Computed values

dimer-reconstructed Si(100)-(2×1) surface with each dimer atom capped by one H, etch step (*Si)2(*SiH)SiH + CF2(g) → (*Si)(*SiH)SiH-CF2-*Si (CF2 inserting into the Si-Si back bond), lateral cell area of 1.18 nm² by transition-state theory on HSE06-D3(BJ)//r2SCAN+rVV10 (remark: r2SCAN+rVV10 missed its lab check on barriers) => log10 of the gas-surface reaction rate per open site in s⁻¹ at 1 Torr and 25 °C, gas phase as the initial state -3.5, log10 of the gas-surface reaction rate per open site in s⁻¹ at 1 Torr and 250 °C, gas phase as the initial state -1.6, log10 of the gas-surface reaction rate per open site in s⁻¹ at 1 Torr and 600 °C, gas phase as the initial state -0.4, log10 of the rate constant (s⁻¹) from the adsorbed state at 25 °C 4.2, log10 of the rate constant (s⁻¹) from the adsorbed state at 250 °C 6.9
the aqueous cleavage of the Si-F bond of Si(SiH3)3-F (a cluster model of silicon after a halogen's etch) by H3PO4, 3 further explicit waters, etchant at 1 mol/L, associative path by r2SCAN-D4/SMD//B3LYP-D4 (remark: this method missed its lab check; the change with temperature is unreliable) => log₁₀(k_TST/s⁻¹) per bond (80 °C, [etchant] = 1 M) 1.7, log₁₀(k_TST/s⁻¹) per bond (160 °C, [etchant] = 1 M) 1.8